Computed values

Within r2SCAN+rVV10, parkerite-type Bi₂Pd₃Se₂ (spin polarization neglected) is found to have a density of 9.76 g/cm³, a cohesive energy of 3.79 eV/atom and a states at Fermi level of 0.281 per eV per atom. ordered In₁.₅Ga₀.₅O₃ in R-3 was studied in r2SCAN+rVV10, where its density equals 7.00 g/cm³, its energy above competing phases equals 18 meV/atom and its cohesive energy equals 4.76 eV/atom. calcium magnesium nitride in P-3m1 was studied in r2SCAN meta-GGA, where its density equals 2.97 g/cm³, its energy above competing phases equals -47 meV/atom and its cohesive energy equals 4.01 eV/atom. SmScSe3 in Cmcm was studied in HSE06 hybrid DFT, where its density equals 5.96 g/cm³ and its energy above competing phases equals 4 meV/atom. ZrCu4Ag in F-43m was studied in GGA-PBEsol, where its density equals 9.20 g/cm³, its energy above competing phases equals -39 meV/atom and its states at Fermi level equals 0.67 per eV per atom. Within r2SCAN+U, Ta₂FeMg₂O₈ in C2/c is found to have a density of 6.74 g/cm³ and an energy above competing phases of 12 meV/atom. Sc3SeS2 in Immm was studied in r2SCAN meta-GGA, where its density equals 4.14 g/cm³, its energy above competing phases equals 53 meV/atom and its states at Fermi level equals 0.52 per eV per atom. Within r2SCAN meta-GGA, Sn₆Nb₆Y in P6/mmm is found to have a density of 8.11 g/cm³, an energy above competing phases of -21 meV/atom, a cohesive energy of 5.15 eV/atom and a states at Fermi level of 0.17 per eV per atom. Within rev-vdW-DF2, GaCuBa₂ in R3m is found to have a density of 4.59 g/cm³, an energy above competing phases of 22 meV/atom and a states at Fermi level of 0.75 per eV per atom. AgUF6 in P42/m was studied in r2SCAN+U, where its density equals 6.56 g/cm³ and its energy above competing phases equals -54 meV/atom. Within r2SCAN meta-GGA, Zn4BeS5 in I-4m2 is found to have a density of 3.87 g/cm³, an energy above competing phases of 22 meV/atom and a cohesive energy of 3.45 eV/atom. Within r2SCAN+rVV10, Sn₄Au₄Rb in P4₂/nmc is found to have a density of 9.92 g/cm³, an energy above competing phases of 3 meV/atom, a cohesive energy of 3.51 eV/atom and a states at Fermi level of 0.27 per eV per atom. Within r2SCAN meta-GGA, zirconium silicon sulfide in P4/nmm is found to have a density of 4.90 g/cm³, an energy above competing phases of -101 meV/atom, a cohesive energy of 5.79 eV/atom and a states at Fermi level of 0.12 per eV per atom. When ZrSiS (P4/nmm) is measured, the density is 4.96 g/cm³ (tetragonal, calculated from X-ray cell). Within r2SCAN+rVV10, Sc₅Te₃ in P6₃/mcm is found to have a density of 5.60 g/cm³, an energy above competing phases of 102 meV/atom, a cohesive energy of 4.50 eV/atom and a states at Fermi level of 0.55 per eV per atom. Ir₂La₄Se in R-3m was studied in optB86b-vdW, where its density equals 8.16 g/cm³, its energy above competing phases equals 39 meV/atom and its states at Fermi level equals 0.28 per eV per atom. Sr2Pd2Ge in Fdd2 was studied in r2SCAN+rVV10, where its density equals 6.51 g/cm³, its energy above competing phases equals -41 meV/atom, its cohesive energy equals 4.11 eV/atom and its states at Fermi level equals 0.10 per eV per atom. Ge2Sb2Se5 in P-3m1 was studied in rev-vdW-DF2, where its density equals 5.76 g/cm³ and its energy above competing phases equals 3 meV/atom. Within r2SCAN+U, olivine-type CoCaGeO₄ is found to have a density of 4.33 g/cm³ and an energy above competing phases of -6 meV/atom. CdHgTeSe in R3m was studied in r2SCAN+rVV10, where its density equals 6.83 g/cm³, its energy above competing phases equals 41 meV/atom, its cohesive energy equals 2.22 eV/atom and its states at Fermi level equals 0.00 per eV per atom. MgCN2 in R-3m was studied in r2SCAN+rVV10, where its density equals 2.50 g/cm³, its energy above competing phases equals -325 meV/atom and its cohesive energy equals 5.57 eV/atom. NaBa2LaTi4O12 in I4/mmm was studied in r2SCAN meta-GGA, where its density equals 5.58 g/cm³, its energy above competing phases equals 24 meV/atom and its cohesive energy equals 6.44 eV/atom. SnZnY in P6₃/mmc was studied in r2SCAN+rVV10, where its density equals 6.62 g/cm³, its energy above competing phases equals -60 meV/atom, its cohesive energy equals 3.87 eV/atom and its states at Fermi level equals 0.16 per eV per atom. Within r2SCAN+rVV10, BiCdS2Cl in Pnma is found to have a density of 5.93 g/cm³, an energy above competing phases of -31 meV/atom and a cohesive energy of 3.09 eV/atom. Ni₉Mn₂Nb in P4/mmm was studied in r2SCAN meta-GGA, where its density equals 8.78 g/cm³, its energy above competing phases equals 15 meV/atom, its cohesive energy equals 4.78 eV/atom and its states at Fermi level equals 0.52 per eV per atom. Within r2SCAN meta-GGA, SnCuCa in F-43m is found to have a density of 5.24 g/cm³, an energy above competing phases of 138 meV/atom, a cohesive energy of 3.44 eV/atom and a states at Fermi level of 0.79 per eV per atom. Within r2SCAN+rVV10, Hf3AlC2 MAX phase in P63/mmc is found to have a density of 10.71 g/cm³, an energy above competing phases of 2 meV/atom, a cohesive energy of 7.49 eV/atom and a states at Fermi level of 0.22 per eV per atom. In the lab, it shows a density of 10.65 g/cm³ (theoretical density from lattice parameters). GaSiO₃ in P-31m was studied in r2SCAN meta-GGA, where its density equals 4.21 g/cm³, its energy above competing phases equals 236 meV/atom and its cohesive energy equals 5.46 eV/atom. Within r2SCAN meta-GGA, In₅NiPu in P4/mmm is found to have a density of 9.24 g/cm³, an energy above competing phases of -13 meV/atom, a cohesive energy of 3.20 eV/atom and a states at Fermi level of 0.47 per eV per atom. AgAsS in Pnma was studied in r2SCAN+rVV10, where its density equals 5.18 g/cm³, its energy above competing phases equals 30 meV/atom and its cohesive energy equals 3.20 eV/atom. Zn₃K₂O₄ in C2/c was studied in r2SCAN meta-GGA, where its density equals 4.31 g/cm³, its energy above competing phases equals -17 meV/atom and its cohesive energy equals 3.53 eV/atom. Ba4ZnO in Immm was studied in r2SCAN meta-GGA, where its density equals 4.73 g/cm³, its energy above competing phases equals 127 meV/atom, its cohesive energy equals 2.95 eV/atom and its states at Fermi level equals 0.76 per eV per atom. Ga₄Th₃ in Immm was studied in r2SCAN meta-GGA, where its density equals 9.48 g/cm³, its energy above competing phases equals -2 meV/atom, its cohesive energy equals 4.83 eV/atom and its states at Fermi level equals 0.44 per eV per atom.